Calculated properties

SCAN predicts that monoclinic SnPb3Te3S [Cm] (remark: doubtful: it includes the strain energy of another functional's geometry) has an energy of formation of -0.39 eV per atom.

GAM gives tetragonal ordered Fe3Sn0.5Ge0.5 [P4/mmm] a density of states within about 0.2 eV of the Fermi level of 0.494 states/eV per atom, a spin polarisation near the Fermi level of -30.74 % and a largest spin moment on one atom of 2.782 μB.

PBEsol gives Ge4S3Te [C2/m] an energy of formation of -0.19 eV per atom.

PET-OMat-S (machine-learned potential) predicts that Sr2CuPd3P4 [P-4m2] has a shear modulus (Hill average) of 37.29 GPa, a Young's modulus (Hill average) of 98.67 GPa, an elastic constant C11 of 137.3 GPa, an elastic constant C12 of 60.36 GPa, an elastic constant C13 of 74.10 GPa and an elastic constant C33 of 146.9 GPa.

HSE06+D3 predicts that O1-nickel dioxide (under uniaxial strain of +3% in the [0001] direction) has a calculated smallest direct gap of 2.942 eV and a hole mass (harmonic mean over directions) of 1.909 m_e.

PBEsol gives YScS [P4/nmm] a density of states within about 0.2 eV of the Fermi level of 0.701 states/eV per atom, a shear modulus (Hill average) of 58.10 GPa, a Young's modulus (Hill average) of 142.6 GPa, an elastic constant C11 of 148.4 GPa, an elastic constant C12 of 75.47 GPa and an elastic constant C13 of 43.22 GPa.

r2SCAN gives rhombohedral Ru3PbBa2O9 [R-3m] an energy of formation of -1.73 eV per atom.

SCAN+rVV10 gives SiN2 [Pa-3] (+2.4% biaxial strain in the (001) plane, other dimensions held) an energy relative to the unstrained cell of 21.43 meV/atom and a mean in-plane stress, positive in tension of 19.23 GPa.

SevenNet-l3i5 (machine-learned potential) gives trigonal Pb4CGe3 [P3m1] (remark: doubtful: it relaxed to a cell whose proportions differ from the given one's by over 8%) a lowest optical phonon at the zone centre (negative if imaginary) of 15.14 cm⁻¹.

As measured, unstrained Al6Mn (Cmcm) has a band gap of 0 eV (metallic, no gap). r2SCAN gives orthorhombic Al6Mn (under uniaxial strain of -2.25% in the [001] direction) a calculated band gap of 0.00 eV.

PBEsol predicts that orthorhombic LuSe2 [Pmmn] (under uniaxial strain of -1.5% in the [100] direction) has a density of states within about 0.4 eV of the Fermi level of 0.159 states/eV per atom and a uniaxial stress, positive in tension of -1.350 GPa.

r2SCAN predicts that Ni3In [Pm-3m] (+3.6% shear strain between [110] and [001]) has a mean distance to the nearest neighbour of 2.582 Å, a shortest distance from Ni to its first shell of neighbours of 2.582 Å and a longest distance from Ni to its first shell of neighbours of 2.649 Å.

EAM (force field) predicts that orthorhombic NiPt3Co2Fe6 [Amm2] ((100)-plane biaxial strain: +2.25%, cell clamped out of plane) has an energy relative to the unstrained cell of 12.53 meV/atom and a mean in-plane stress, positive in tension of 7.155 GPa.

HSE06 predicts that Nb6Re7 [R-3m] has a density of states within about 0.4 eV of the Fermi level of 0.725 states/eV per atom.

revTPSS predicts that orthorhombic Rh2NiZr [Pmmm] (remark: doubtful: it includes the strain energy of another functional's geometry) has an energy of formation of -0.62 eV per atom.

PBEsol predicts that ZnBiAlSeTe3 [P1] (on the lattice of ZnInAlSeTe3) has a mean distance to the nearest neighbour of 2.578 Å and a mean distance from the Bi site to its 4 nearest neighbours of 2.950 Å.

PBEsol predicts that SnGeCSi5 [P222] (+3% uniaxial strain along [001]) has a volume of 19.1 Å³ per atom.

HSE06 predicts that orthorhombic BiAuRb2 [Cmcm] has a calculated smallest direct gap of 1.489 eV.

MS0 gives an isolated sheet of ordered GeSe0.5Te0.5 (+3% uniaxial strain along the shortest lattice vector) a calculated band gap of 0.59 eV.

PBEsol gives tetragonal La3Si2C2 [I4/mmm] a lowest optical phonon at the zone centre (negative if imaginary) of 36.60 cm⁻¹.

PBEsol predicts that rhombohedral Al3Rh3Si [R-3m] has an elastic constant C33 of 305.4 GPa, an elastic constant C44 of 59.59 GPa, a Poisson's ratio (Hill average) of 0.335, a longitudinal speed of sound in a polycrystal of 6.319 km/s, a transverse speed of sound in a polycrystal of 3.150 km/s and an elastic Debye temperature of 433.0 K.

vdW-DF-cx predicts that orthorhombic HgZnMg2Te4 [Aem2] (remark: doubtful: it includes the strain energy of another functional's geometry) has an energy relative to the Pm order of 0.974 meV/atom.

N12 gives rhombohedral MoMn2N [R3m] a net moment of 0.34 μB per atom.

GW (G0W0@PBEsol) predicts that tetragonal SnIn2F4 [I4/mmm] has a calculated band gap of 1.87 eV.